Simulation summary

compound & case & theory & remark & result \\
\hline
a 4-atom Cu cluster on monolayer h-BN & lowest form found, unreacted with the surface & DFT-PBEsol & the same calculation in r2SCAN+rVV10 missed its lab check & energy released per atom when isolated adatoms aggregate into the cluster (positive if exothermic) 1.57 eV; adatom detachment energy (one atom, final state an isolated adatom) 2.47 eV; formation energy per metal atom (reference: bulk metal) 2.03 eV; mean adsorption energy per atom relative to free atoms (positive = exothermic) 2.04 eV; E$_{frag}$ (2 + 2 atoms, fragments adsorbed) 1.43 eV \\
C$_{7}$H$_{4}$O$_{3}$²⁻(aq) & singlet; ligand, in any protonation state: salicylate & B3LYP-D4/C-PCM with no outer waters & - & zero point energy E$_{ZP}$ 245.5 kJ mol⁻¹ \\
bare amorphous InGaZnO4 & surface In atom (bonded to 4 O, and to O of the adsorbate; 1.2 Å below the adsorbate-free surface's top heavy atom) beside intact adsorbed RuO4, coverage 0.86 per nm² & r2SCAN+rVV10 & one small patch, and a learned potential made the glass & min. In-O bond distance 1.97 angstrom; length of the longest indium–oxygen bond 2.31 angstrom; surface–adsorbate In–O bond length 2.23 angstrom \\
the reaction CCHCCHO* → CCHCCO* + H* on Ru(10-15) & - & RPBE//rev-vdW-DF2 & - & activation energy from the adsorbed reactant 1.20 eV \\